Computed values

CdAs2 (cadmium diarsenide) [I4122] was studied in an optimally tuned hybrid (PBE-based, with a spin-orbit correction), where its theoretical excess of the least direct gap over the band gap, by the optimally tuned hybrid equals 0.56 eV.

Within r2SCAN, the (10-11) surface of Ba23HgSb8(BO3)8 [P3m1] (remark: perhaps lowered by a distortion) is found to have a surface energy of 0.56 J/m².

Within r2SCAN, MnCoOsAl [F-43m] is found to have a volume of 12.7 Å³ per atom.

Within r2SCAN, Ca12Hf5GeO24 [P2/m] is found to have an energy of formation of -3.38 eV per atom.

Mg5InAl9Te20 [I-4] was studied in r2SCAN+rVV10, where its bulk modulus equals 32 GPa.

Within r2SCAN+U, NaTi7V7O24(SO4) [P1] is found to have a largest atomic moment of 1.57 μB and a lead of parallel spins over the best other order of -1 meV per magnetic atom.

Within r2SCAN, Co7Pt3 [C2/m] is found to have a largest atomic moment of 2.15 μB, a magnetisation of 1.41 T, a size of the spin polarisation at Fermi level of 65 % and a lead of parallel spins over the best other order of 75 meV per magnetic atom.

An oxygen interstitial in SnV2O7 [Pa-3] was studied in r2SCAN, where its binding energy of one added O atom equals -1.24 eV, its volume that one added O atom takes up equals 6.3 Å³ and its change of the cell's net moment with one O atom added equals 0.00 μB.

a Ni4Ga2Ge5(0001) slab [R-3m] (NM calculation) was studied in r2SCAN, where its work function equals 4.53 eV.

Ra2MgH2S2 [I4/mmm] was studied in HSE06, where its theoretical band gap equals 3.57 eV.

Within r2SCAN, a Co3SbTe2(1 0 0) slab [Cmcm] is found to have a surface energy of 0.75 J/m².

HfOS [P213] was studied in r2SCAN+rVV10, where its volume equals 15.1 Å³ per atom.

Within r2SCAN+rVV10, ScTiSb [P63/mmc] is found to have a shear modulus of 17 GPa and a Young's modulus of 48 GPa.

Within r2SCAN+U, the (110) surface of MnMoO4 [C2/m] is found to have an ionization potential of 5.85 eV.

Within r2SCAN+rVV10, SrHgTe2 [P3m1] is found to have a volume of 36.7 Å³ per atom.

Within HSE06, CsKZn2O3 [Cm] is found to have a net moment of 0.00 μB per atom.

BaSrZrNbO6 [R-3] (gap: HSE06, wavelength: 589, thickness: 500) was studied in r2SCAN with independent particles and HSE06's gap, where its spread of the onset of absorption between polarisations equals 0.01 eV, its absorption coefficient at 589 nm equals 0.00 per μm, its limiting solar efficiency of a film 500 nm thick equals 13.0 % and its electronic permittivity by independent particles equals 5.07.

Within HSEsol, GaTaO4 [I41md] is found to have a volume of 10.6 Å³ per atom.

Within the study of doping limits (r2SCAN, against HSE06's band edges), Cs2HfO2(O2) [C2/c] is found to have a p-type doping limit above the valence-band top of 0.27 eV.

K2Na2Bi2Si2O7(CO3)2 [C2] was studied in r2SCAN+rVV10, where its density-of-states mass of the electrons equals 0.93 mₑ, its density-of-states mass of the holes equals 3.09 mₑ, its electrons' least distance to the next band, among the states near their edge equals 0.22 eV, its electron mass in the lightest direction equals 0.82 mₑ, its electron mass in the heaviest direction equals 1.14 mₑ and its distance from the electrons' edge to the other spin's equals 0.00 eV.

BeGa19Nb4PO40 [P1] was studied in HSE06, where its theoretical band gap equals 1.84 eV.

Within r2SCAN+rVV10, GaS [R-3m] is found to have an energy of formation of -0.77 eV per atom. Measurements on GaS (P63/mmc) find a formation enthalpy of -209.3 kJ/mol (298 K).

Within PBEsol, W5As4 [I4/m] is found to have a net moment of 0.00 μB per atom.

Within r2SCAN+rVV10, La4Cu2Ga2Si2BrF [R3m] is found to have an energy of formation of -1.31 eV per atom.